Simulation summary

| Compound | Symmetry | System | Theory | d_NN(P–Se) at q = 0 [angstrom] | Displacement of P from the lattice site in charge state 0 [angstrom] | d_NN(P–Se) at q = -2 [angstrom] | Displacement of P from the lattice site in charge state -2 [angstrom] | d_NN(P–Se) at q = -4 [angstrom] | Displacement of P from the lattice site in charge state -4 [angstrom] |
|---|---|---|---|---|---|---|---|---|---|
| monoclinic diarsenic triselenide | No. 12 | phosphorus substitutional on arsenic, 4i Wyckoff site, 3 Se neighbours, mean distance 2.47 Å | r2SCAN+rVV10 | 2.28 | 0.12 | 2.29 | 0.69 | 2.27 | 0.71 |